r²SCAN predicts that Ti3NbGe8 (C222, orthorhombic) has a lattice constant a of 8.638 Å, a lattice constant b of 8.773 Å and a lattice constant c of 5.037 Å.